Calculated properties

Q: What does r2SCAN meta-GGA give for a Ba-for-Ca substitution (Ba(Ca)) in CaMnF4 (space group #140) (1 out of 4) (remark: doubtful: it includes the strain energy of another functional's geometry)?
A: The substitution energy is 0.54 eV.

Task: estimate the DFT (PBE) result for a neutral Ge-on-Si antisite (site 5 of 7) in Ge2Si7C (space group Cm) (30-atom cell, from the pure elements) (remark: doubtful: it includes the strain energy of another functional's geometry).
Answer: defect formation energy 0.19 eV

Task: estimate the r2SCAN meta-GGA result for In3Ga2P2As3 (11-20) (space group #160) (8.3 Å slab).
Answer: calculated band gap 1.50 eV

Task: estimate the DFT (PBEsol) result for the (10-10) surface of CuBi (space group P63/mmc) (15.0 Å film).
Answer: density of states within about 0.2 eV of the Fermi level 0.329 states/eV per atom

Task: estimate the HSE06@PBE result for SnGeBi4Te8 (space group #12).
Answer: calculated smallest direct gap 0.678 eV

Q: What does HSE06@PBE give for H-lanthanum borate (space group #11)?
A: The calculated band gap is 7.05 eV.

Task: estimate the DFT (PBE) result for TiPtSe2Te2 (space group #156) (remark: doubtful: it includes the strain energy of another functional's geometry).
Answer: energy of formation -0.57 eV/atom

Task: estimate the PBEsol0 result for SnSiGe2O8 (space group #2).
Answer: calculated band gap 3.62 eV